{"formula": "PtTe2", "sg": "P-3m1", "xc": "vdW-DF2", "remark": "without LO-TO splitting", "maximum zone-center phonon frequency (no LO-TO splitting) [cm⁻¹]": 143}
{"formula": "HgCl2", "sg": "P3m1, #156", "xc": "r²SCAN+rVV10", "remark": "without LO-TO splitting", "maximum zone-center phonon frequency (no LO-TO splitting) [cm⁻¹]": 221}
{"formula": "CdYAuGa", "sg": "F-43m, #216", "xc": "DFT (r2SCAN)", "remark": "without LO-TO splitting", "maximum zone-center phonon frequency (no LO-TO splitting) [cm⁻¹]": 166}
{"formula": "Ni2AuIn", "sg": "P4/mmm, #123", "case": "cell parameters taken from Pd2AuIn", "xc": "DFT (r2SCAN)", "remark": "without LO-TO splitting", "maximum zone-center phonon frequency (no LO-TO splitting) [cm⁻¹]": 142}